Within DFT (PBE), a (001) slab of rock-salt HfC (Fm-3m, no. 225) (thickness t = 16.3 Å) is found to have a nearest-neighbor distance averaged over all atoms of 2.283 Å, a z_max − z_min of the slab's atomic positions of 13.96 Å and a minimum interatomic distance of 2.220 Å.

The neutral point defect Vac_Ti in NbTiSi4 (Amm2, no. 38) (30-atom cell, chemical potentials of the pure elements) was studied in PW91 (remark: doubtful: it includes the strain energy of another functional's geometry), where its E_form equals 1.9 eV.

Within DFT (PBE), the point defect Ta_Zr in VZrF6 (I4/mmm, no. 139) (on 1 of 4 sublattice sites) is found to have a total spin moment ms of the cell of 1 Bohr magnetons and a maximum local spin moment of 2.857 Bohr magnetons.

Within DFT (PBEsol), the neutral point defect P_i in GaIn5P4As2 (P1, no. 1) (supercell of 24 atoms) is found to have a maximum host-atom displacement Δr_max of 1.279 Å.

Within DFT (PBE), AlNb4C3 (P63/mmc, no. 194) is found to have an average DOS within approximately ±0.4 eV of the Fermi level of 0.298 states/eV per atom.

A (100) slab of TiHfO4 (I-4m2, no. 119) (thickness t = 3.9 Å) was studied in optB88-vdW (remark: doubtful: it includes the strain energy of another functional's geometry), where its surface energy equals 0.9 J/m².

Within revPBE, a neutral N vacancy in Ti4C3N (R-3m) (32-atom cell, from the pure elements) (remark: doubtful: it includes the strain energy of another functional's geometry) is found to have an E_form of 2.8 eV.

A sheet of BiSb3Se6 (Cm) (2 layers) was studied in PBEsol+D3(BJ) (remark: doubtful), where its ionization potential (IP) equals 5.2 eV.